compound & symmetry & case & theory & result \\
\hline
ZrSn₃Se₈ & R3̄m & using the ZrSn₃S₈ cell parameters & PBEsol & bulk modulus 58 GPa \\
LaScAl₂O₆ & R32 & - & PBE & ρ_calc 5.270 g cm⁻³; ⟨d_NN⟩ 1.977 Å; a 5.296 Å; c lattice constant 12.99 Å; mean distance d_avg of the 3 nearest atoms from the Sc site 2.111 Å \\